DFT results

Compound  Symmetry  System  Theory  E<sub>strained</sub> − E<sub>unstrained</sub> [meV/atom]  Average in-plane normal stress (+ tensile, − compressive) [GPa]
orthorhombic BN  Fmm2  biaxially strained by +2.4% in the (010) plane, cell otherwise fixed  rev-vdW-DF2  32.21  23.04
MnTi2SnO6  R3  +1.5% biaxial strain in the (0001) plane  SevenNet-0 (machine-learned potential)  4.351  3.821